Q: What does DFT-PBEsol give for the point defect Au_Co in LaCoNi (P-6m2, hexagonal) (1 in every 8 substituted)?
A: The substitutional energy is -1.02 eV.

Task: estimate the mBEEF result for Cr5Al6 (Immm, orthorhombic) (remark: not the ground state).
Answer: net magnetization 1.31 μB/atom

Q: What does DFT-HSE06 give for the point defect Au_Cu (site 1 of 2) in LaCu6In6 (C2/m, monoclinic) (1 in every 12 substituted)?
A: The N(E) within ~0.4 eV of EF is 0.215 states/eV per atom.

Task: estimate the DFT-r2SCAN result for Ba4SiGeO8 (Pm, monoclinic).
Answer: ΔEf -2.95 eV per atom